At the DD-RSH-CAM level, Er on Ge's site in zinc-blende GeSi shows a shortest Er–Si bond length, q = +1 of 2.69 Å, a displacement of Er from the lattice site in charge state +1 of 1.06 Å, a shortest Er–Si bond length, q = 0 of 2.71 Å, a displacement of Er from the lattice site in charge state 0 of 1.09 Å, a shortest Er–Si bond length, q = -1 of 2.74 Å and a displacement of Er from the lattice site in charge state -1 of 1.08 Å.
According to r2SCAN, Er replacing Ge in ordered Ge0.25Si0.75 (P-4m2) (ordered alloy) (remark: this charge state isn't settled) has a shortest Er–Si bond length, q = +1 of 2.68 Å and a displacement of Er from the lattice site in charge state +1 of 0.95 Å.
According to r2SCAN, Er replacing C in 4H-carborundum (Wyckoff 2a site, 4-fold coordinated by Si, mean neighbour distance 1.89 Å) has a shortest Er–Si bond length, q = +2 of 2.34 Å, a displacement of Er from the lattice site in charge state +2 of 0.98 Å, a shortest Er–Si bond length, q = +1 of 2.35 Å, a displacement of Er from the lattice site in charge state +1 of 0.96 Å, a shortest Er–C bond length, q = -1 of 2.41 Å and a displacement of Er from the lattice site in charge state -1 of 0.95 Å.